DFT results

Calculations on an In atom (bonded to 6 O; 3.40 Å from the defect) at an O vacancy holding one H (charge +1; as H on metal; the missing O was bonded to 2 In and 2 Ga; nearest metals Ga at 1.9 Å, In at 2.3 Å, Ga at 2.4 Å, In at 2.5 Å and Ga at 3.4 Å) in amorphous oxide of In and Ga in the atomic ratio 3:1 with HSE06 on r2SCAN geometries (remark: such values missed their lab check, which had only other elements; a learned potential made the glass; the structure isn't a minimum in HSE06; includes a lasting rearrangement of the glass) yield a ¹¹⁵In quadrupolar coupling constant C_Q of 83 MHz. With r2SCAN, we obtain for the Al_Y-F_O complex in cubic yttrium sesquioxide [Ia-3] (charge +1, on the Y site with 6 O at 2.25 to 2.33 Å) an atoms-in-molecules (AIM) charge of one oxygen atom 3.6 Å from the defect's center of -1.47 e, an atoms-in-molecules (AIM) charge of one oxygen atom 4.1 Å from the defect's center of -1.45 e, an atoms-in-molecules (AIM) charge of one yttrium atom 4.1 Å from the defect's center of 2.20 e, a mean Bader charge per atom for 2 O atoms lying 4.3 Å from the defect center of -1.46 e, an atoms-in-molecules (AIM) charge of one yttrium atom 4.3 Å from the defect's center of 2.20 e and an atoms-in-molecules (AIM) charge of one yttrium atom 4.7 Å from the defect's center of 2.20 e. Calculations on the F_O-La_Hf complex in monoclinic hafnium(IV) oxide (charge 0, on the O site with 3 Hf at 2.04 to 2.14 Å) with r2SCAN (remark: such values missed their lab check) yield an initial-state chemical shift of the oxygen 1s binding energy for one atom 3.3 Å from the centre of the defect, referenced to the perfect lattice of -0.25 eV, an initial-state chemical shift of the oxygen 1s binding energy for one atom 3.4 Å from the centre of the defect, referenced to the perfect lattice of -0.17 eV, an initial-state chemical shift of the oxygen 1s binding energy for one atom 3.6 Å from the centre of the defect, referenced to the perfect lattice of 0.07 eV, an O 1s binding-energy shift from the defect-free crystal in the initial-state approximation (average of 2 atoms 3.7 Å from the defect center) of 0.01 eV, an initial-state chemical shift of the oxygen 1s binding energy for one atom 3.8 Å from the centre of the defect, referenced to the perfect lattice of 0.09 eV and an initial-state chemical shift of the oxygen 1s binding energy for one atom 4.6 Å from the centre of the defect, referenced to the perfect lattice of 0.21 eV. With r2SCAN on r2SCAN+rVV10 geometries, we obtain for a Si atom (bonded to 3 H and Si, and to O of the surface) of intact adsorbed Si2H6 on bare monoclinic ZrO2(-111) (coverage 0.75 per nm²) (remark: at best metastable, as a reacted form is lower) an initial-state Bader charge of Si (no core hole) of 2.49 e, a Bader atomic charge q(Si) in the core-hole final state, hole charge counted of 1.38 e and an extra electrons in the adsorbate's Bader volumes with the core hole relative to the ground state (overestimate of charge transfer) of 0.38. Calculations on an In atom (bonded to 6 O at 2.12 to 2.50 Å) (the higher in coupling of 2 such) in a-In–Ga–Zn–O with cation ratio In:Ga:Zn = 10:1:1 (defect-free, quenched sample 6) with r2SCAN (remark: such values missed their lab check, which had only other elements; a learned potential made the glass) yield a ¹¹⁵In quadrupolar coupling constant C_Q of 158 MHz and a quadrupolar asymmetry parameter η_Q of 0.79. Calculations on the mean spectrum of 8 random O atoms in amorphous oxide of Ga and Zn in the atomic ratio 5:1 (defect-free, quenched sample 1, 1 eV broadening, energy scale calibrated to ZnO's measured peak) with r2SCAN with a full core hole (remark: such values missed their lab check; a learned potential made the glass) yield an O K-edge onset energy (σ = 0.25 Mb) of 532.74 eV, an O K-edge XAS centroid (528–548 eV) of 538.81 eV and an E_peak of the O K-edge absorption (single peak) of 534.8 eV. Calculations on the band of the antisymmetric Mo-O stretch of O bonded to C and three Mo (one mode per cell) at the reacting site before the step OMe* → H2C=O* + H* (earlier: OMe is adsorbed alone) on bare molybdenum (110) substrate (1.1 nm² cell) with rev-vdW-DF2 (remark: not checked against measurements) yield an IR intensity per cell with the field normal to the surface of 0.0 km/mol. With rev-vdW-DF2, we obtain for an ordered monolayer of the aminosilane C10H17NSi (O-H* + R-SiMe2(NMe2) → O-SiMe2R* + HNMe2, R = phenyl) on 4H-SiC(0001):OH, with a 1:1 ratio of OH to top-layer Si atoms (2.44 molecules per nm², 1 per cell) (remark: this kind of calculation missed its lab check; on the hexagonally stacked one of this polytype's two terraces; such changes were mostly too negative; the uncoated slab has two close forms, which differ in work function) a work function shift relative to the uncoated surface, from the vacuum potential step in the absence of band bending of -0.19 eV.